wurtzite AlN co-doped with Ca (8.33% of cation sites) and Ge (8.33% of cation sites), unstressed, one Al₄₀Ca₄Ge₄N₄₈ SQS, uniform polarity inversion across the flat-layer hexagonal state / HSE06 on r2SCAN+rVV10 geometries / computed energy gap (at the transition state): 3.48 eV
zinc blende AlN co-doped with 16.7% Zn and 16.7% Ti on the cation sites, 0 GPa, Al₃₂Zn₈Ti₈N₄₈ quasirandom supercell, single configuration / HSE06 on r2SCAN+rVV10 geometries (remark: this method missed its lab check) / computed energy gap (counting any defect levels): 2.76 eV
polar Pca2₁ phase of ZrO₂ with 6.25 cat.% Al and compensating vacancies on 1.56% of O sites, 0 GPa, Zr₃₀Al₂O₆₃ quasirandom supercell, single configuration / HSE06 on r2SCAN+rVV10 geometries (remark: not checked against measurements) / computed energy gap (counting any defect levels): 5.16 eV
antipolar orthorhombic (Pbca) ZrO₂ doped with 6.25 cat.% Si, in-plane cell vectors of the polar phase's (111) plane scaled by -3% biaxial strain, own orientation of lowest energy, one special quasi-random Zr₃₀Si₂O₆₄ cell / HSE06 on r2SCAN+rVV10 geometries (remark: not checked against measurements) / computed energy gap (counting any defect levels): 5.17 eV
antipolar orthorhombic (Pbca) Hf₀.₅Zr₀.₅O₂ doped with 18.8 cat.% Sn, 0 GPa, Hf₁₃Zr₁₃Sn₆O₆₄ quasirandom supercell, single configuration / DFT-LDA (remark: not checked against measurements) / computed energy gap (counting any defect levels): 3.44 eV
TiO₂ (rutile phase, 8-f.u. supercell, 1 Ti replaced with Si), biaxially strained (001) film, ε = +2%, space group C2 / HSE06 on r2SCAN+rVV10 geometries (remark: not checked against measurements) / computed energy gap: 3.55 eV
tetragonal (P42/nmc) ZrO2 with Si on 3.12% of the cation sites and uncompensated vacancies on 3.12% of the O sites, stress-free, one quasi-random Zr31SiO62 cell / r2SCAN+rVV10 (remark: not checked against measurements) / computed energy gap (counting any defect levels): 1.44 eV
wurtzite AlN with 50% Cr on the cation sublattice, unstressed, one Al₂₄Cr₂₄N₄₈ SQS, uniform polarity inversion across the flat-layer hexagonal state / HSE06 on r2SCAN+rVV10 geometries (remark: a structure wasn't relaxed in its final electronic state; an electronic state is unsure; a structure has almost no gap, so the k-mesh may be too coarse) / computed energy gap (at the transition state): 0.98 eV
rock-salt AlN co-doped with 25 at.% Mg and 12.5 at.% Ta (cation basis), 0 GPa, Al₃₀Mg₁₂Ta₆N₄₈ quasirandom supercell, single configuration / HSE06 on r2SCAN+rVV10 geometries (remark: this method missed its lab check) / computed energy gap (counting any defect levels): 2.36 eV
polar orthorhombic (Pca21) HfO2 with Ta on 6.25% of the cation sites and N on 3.12% of the anion sites, stress-free, one quasi-random Hf30Ta2O62N2 cell, uniform polarization reversal through the tetragonal structure / HSE06 on r2SCAN+rVV10 geometries (remark: the tetragonal structure is distorted) / computed energy gap (at the transition state): 5.32 eV
monoclinic (P21/c) HfO2 with Sc on 12.5% of the cation sites and compensating vacancies on 3.12% of the O sites, clamped to the polar phase's (001) plane at -2% biaxial strain, in its own lowest orientation, one quasi-random Hf28Sc4O62 cell / HSE06 on r2SCAN+rVV10 geometries (remark: not checked against measurements) / computed energy gap (counting any defect levels): 5.17 eV
polar orthorhombic (Pca21) HfO2 with Mg on 6.25% of the cation sites and compensating vacancies on 3.12% of the O sites, stress-free, one quasi-random Hf30Mg2O62 cell, lowest unconstrained path found for polarization reversal in 32 formula units / HSE06 on r2SCAN+rVV10 geometries / computed energy gap (at the transition state): 5.95 eV